Simulation summary

| crystal | symmetry | system | theory | result |
|---|---|---|---|---|
| β-NiMn | - | +4.5% uniaxial strain along [001] | PBEsol+DMFT | largest lasting moment of a d shell in the paramagnet 3.629 μB; largest instantaneous moment of a d shell 3.763 μB |
| LiCo2GaS4 | I-42m | - | PBEsol+DMFT | largest lasting moment of a d shell in the paramagnet 2.820 μB; largest instantaneous moment of a d shell 2.858 μB |
| TiTaZn2 | P4/mmm | - | PBEsol+DMFT | largest lasting moment of a d shell in the paramagnet 0.494 μB; largest instantaneous moment of a d shell 1.758 μB; mass enhancement of the quasiparticles 1.431 |
| SnMoTe4 | P-6m2 | - | PBEsol+DMFT | largest lasting moment of a d shell in the paramagnet 0.063 μB; largest instantaneous moment of a d shell 1.803 μB; mass enhancement of the quasiparticles 1.008 |